r2SCAN with HSE06 band edges predicts that a Nb_Ti center in strontium titanium trioxide (space group P4mm, #99) (in the growth that favours it most) (remark: further charges may be stable; By its imaginary polar vibration the perfect crystal would distort at 0 K, and these numbers are for the undistorted form) has a formation energy with Fermi level at valence band top (charge +1) of -3.17 eV and a formation energy with Fermi level at valence band top (charge 0) of 0.18 eV.